{"compound": "Mg4Pd2In5", "space_group": "P2/m", "method": "r2SCAN", "cell volume per atom [Å^3/atom]": 21}
{"compound": "monoclinic Mg2Pt2Ga3", "space_group": "No. 12", "method": "r2SCAN", "volume-normalized absorption cross section of a small nanosphere in water (400–700 nm) [μm²/μm³]": 17, "volume-normalized absorption cross section of a small nanosphere in water (700–1350 nm) [μm²/μm³]": 5.4}